Computed values

- gas-phase dissociative ionization e⁻ + C7F8 → C7F7⁺ (SMILES F[C](F)c1c(F)c(F)c(F)c(F)c1F) + F + 2 e⁻, parent molecule: octafluorotoluene: PBE0-D3(BJ)//ωB97X-D3(BJ) thermochemical threshold energy at 0 K 12.34 eV
- gas-phase dissociative ionization e⁻ + Me2S2 → CH3SS + CH3⁺ + 2 e⁻, parent molecule: dimethyl disulfide: CCSD(T)//ωB97X-D3(BJ) (remark: not checked against measurements) thermochemical threshold energy at 0 K 12.27 eV
- gas-phase ion-pair formation e⁻ + InMe(nBu) → In(nBu)⁺ + CH3⁻ + e⁻: ωB97M-V//ωB97X-D3(BJ) (remark: not checked against measurements) thermochemical threshold energy at 0 K 7.98 eV
- SiF2 + H⁻ channel of DEA to gaseous SiHF2: CCSD(T)//ωB97X-D3(BJ) (remark: not checked against measurements) thermochemical threshold energy at 0 K 1.01 eV
- reaction GeHCl(g) + e⁻ → GeH⁺(g) + Cl(g) + 2e⁻: ωB97M-V//ωB97X-D3(BJ) (remark: not checked against measurements) thermochemical threshold energy at 0 K 11.71 eV
- dissociative ionization of gaseous Se(SiH3)Cl by electron impact to give SeCl + SiH3⁺ + 2 e⁻: ωB97M-V//ωB97X-D3(BJ) (remark: not checked against measurements) thermochemical threshold energy at 0 K 10.97 eV
- the gas-phase ion-pair formation e⁻ + GeOF → GeF⁺ + O⁻ + e⁻: PBE0-D3(BJ)//ωB97X-D3(BJ) (remark: not checked against measurements) thermochemical threshold energy at 0 K 10.18 eV
- gas-phase dissociative electron attachment e⁻ + GaMe2(NCO) → GaMe(NCO) + CH3⁻: CCSD(T)//ωB97X-D3(BJ) (remark: not checked against measurements) thermochemical threshold energy at 0 K 3.21 eV
- gas-phase dissociative ionization e⁻ + Zr(MeCp)Me(OMe) → Zr(MeCp)(OMe) + CH3⁺ + 2 e⁻: PBE0-D3(BJ)//ωB97X-D3(BJ) (remark: not checked against measurements) thermochemical threshold energy at 0 K 12.90 eV
- gas-phase dissociative ionization e⁻ + SbH2(NHMe) → SbH2⁺ + NHMe + 2 e⁻: r2SCAN-D4//ωB97X-D3(BJ) (remark: not checked against measurements) thermochemical threshold energy at 0 K 10.95 eV
- e + AlH(NiPr2) → NiPr2 + AlH+ + 2e (dissociative ionization, gas phase): B2GP-PLYP-D3(BJ)//ωB97X-D3(BJ) (remark: not checked against measurements) thermochemical threshold energy at 0 K 10.59 eV
- H atom elimination from CoH2Cl upon gas-phase electron capture to leave the CoHCl⁻ anion: B2GP-PLYP-D3(BJ)//ωB97X-D3(BJ) (remark: not checked against measurements; a ground state's spin is unsure; a species has a lower, rearranged form) thermochemical threshold energy at 0 K -1.37 eV
- gas-phase dissociative ionization e⁻ + RhCp(C2Me2)(CO) → RhCp(C2Me2) + CO⁺ + 2 e⁻, C2Me2: 2-butyne: ωB97M-V//ωB97X-D3(BJ) (remark: not checked against measurements) thermochemical threshold energy at 0 K 15.36 eV
- I⁻ formation from gaseous RhI(CO)3 by electron-induced ion-pair dissociation, leaving Rh(CO)3⁺: PBE0-D3(BJ)//ωB97X-D3(BJ) (remark: not checked against measurements) thermochemical threshold energy at 0 K 7.27 eV
- gas-phase dissociative electron attachment e⁻ + BMe2(OH) → BMe(OH) + CH3⁻: r2SCAN-D4//ωB97X-D3(BJ) (remark: not checked against measurements) thermochemical threshold energy at 0 K 4.20 eV
- AsCl3 + O⁻ channel of DEA to gaseous AsOCl3: r2SCAN-D4//ωB97X-D3(BJ) (remark: not checked against measurements) thermochemical threshold energy at 0 K 1.58 eV